DFT results

compound  symmetry  theory  share of the lattice thermal conductivity that is tunnelling between modes at 300 K by the Boltzmann equation in r2SCAN [%]  ratio of the best direction's lattice thermal conductivity to the worst's at 300 K by the Boltzmann equation in r2SCAN  lattice thermal conductivity in its worst direction at 300 K by the Boltzmann equation in r2SCAN [W/(m K)]  mean width of the phonons, as a share of their frequency, at 300 K by the Boltzmann equation in r2SCAN [%]  mean lattice thermal conductivity at 300 K by the Boltzmann equation in r2SCAN [W/(m K)]
LaAgOTe  P4/nmm  Boltzmann equation in r²SCAN  9.84  2.52  0.69  7.16  1.38